Task: estimate the r2SCAN result for Bi₂ZnO₄ (space group C2/m, monoclinic).
Answer: calculated minimum vertical band gap 2.464 eV

Q: What does MACE-MPA-0 (machine-learned potential) give for PtBa₄ (space group Pm-3m, cubic)?
A: The softest optical mode frequency at q = 0 (negative if unstable) is 37.29 cm⁻¹.

Task: estimate the r2SCAN result for Ca₂SrAs₂ (space group P-3m1, trigonal).
Answer: lattice parameter a 4.811 Å, c 7.634 Å, ρ 3.447 g cm⁻³ and average nearest-neighbor distance 2.990 Å

Task: estimate the LDA result for SnPb₂S₃ (space group Pmmn, orthorhombic).
Answer: Debye characteristic temperature from elastic data 254.2 K